Sc5Rh2PdIn2 [P4/mbm] / r2SCAN meta-GGA / ρλ along the worst axis: 25.6 ×10⁻¹⁶ Ω m²
TaNiRuPt [Pmmm] / r2SCAN meta-GGA / ρλ along the worst axis: 24.3 ×10⁻¹⁶ Ω m² / current spin polarisation P: -28 %
La4Bi2SbP [P2/m] / r²SCAN+rVV10 / ρλ along the worst axis: 203 ×10⁻¹⁶ Ω m²
La₂IrSn₂ [C2/m, #12] / r2SCAN meta-GGA / ρλ along the worst axis: 43.6 ×10⁻¹⁶ Ω m²
HfTi5Pd6 [Cmmm] / r2SCAN meta-GGA / ρλ along the worst axis: 11.6 ×10⁻¹⁶ Ω m² / current spin polarisation P: 5 %
Y₄GeS₃ [I4/mmm, #139] / r2SCAN meta-GGA / ρλ along the worst axis: 20.2 ×10⁻¹⁶ Ω m²
BaMgPdSn₂ [P4/nmm, #129] / r2SCAN meta-GGA / ρλ along the worst axis: 37.7 ×10⁻¹⁶ Ω m²
TiNi₁₅Zn₄ [P4/mmm, #123] / r2SCAN meta-GGA / ρλ along the worst axis: 32.1 ×10⁻¹⁶ Ω m² / current spin polarisation P: 19 %
YMg₈Cu₄ [I4/mmm, #139] / r2SCAN meta-GGA / ρλ along the worst axis: 15.1 ×10⁻¹⁶ Ω m²
Hf₂Pt₃Au₃ [R32, #155] / r2SCAN meta-GGA / ρλ along the worst axis: 27.1 ×10⁻¹⁶ Ω m²
La2RuC [Immm] / r²SCAN+rVV10 / ρλ along the worst axis: 39.7 ×10⁻¹⁶ Ω m²
Pd₃ZnB [Cc, #9] / r2SCAN meta-GGA / ρλ along the worst axis: 25.5 ×10⁻¹⁶ Ω m²
Ba₃Cu₂Sb₄ [C2/m, #12] / r²SCAN+rVV10 / ρλ along the worst axis: 131 ×10⁻¹⁶ Ω m²
Zr2Fe3Ni4 [C2/m] / r2SCAN meta-GGA / ρλ along the worst axis: 18.1 ×10⁻¹⁶ Ω m² / current spin polarisation P: 41 %
Ti₂Pd₉Cu [P4/mmm, #123] / r2SCAN meta-GGA / ρλ along the worst axis: 26.5 ×10⁻¹⁶ Ω m²
TiV₂Pd₈ [C2/m, #12] / r2SCAN meta-GGA / ρλ along the worst axis: 28.2 ×10⁻¹⁶ Ω m²
Fe₂Pd₆Au [C2/m, #12] / r2SCAN meta-GGA / ρλ along the worst axis: 15.6 ×10⁻¹⁶ Ω m² / current spin polarisation P: 64 %
LuCd2 [P6/mmm] / r2SCAN meta-GGA / ρλ along the worst axis: 13.2 ×10⁻¹⁶ Ω m²
PdSe₂S₂ [P-1, #2] / r2SCAN meta-GGA / ρλ along the worst axis: 25.2 ×10⁻¹⁶ Ω m²
LaAg4Al2 [I4/mmm] / r2SCAN meta-GGA / ρλ along the worst axis: 16.3 ×10⁻¹⁶ Ω m²
La3Al4Sn2 [C2/m] / r2SCAN meta-GGA / ρλ along the worst axis: 39.5 ×10⁻¹⁶ Ω m²
Y5Ni2Zn [I4/mcm] / r2SCAN meta-GGA / ρλ along the worst axis: 27.9 ×10⁻¹⁶ Ω m² / current spin polarisation P: -5 %
HfCuSi₂ [P4/nmm, #129] / r2SCAN meta-GGA / ρλ along the worst axis: 21.2 ×10⁻¹⁶ Ω m²
VCu [P2₁/m, #11] / r2SCAN meta-GGA / ρλ along the worst axis: 19.7 ×10⁻¹⁶ Ω m²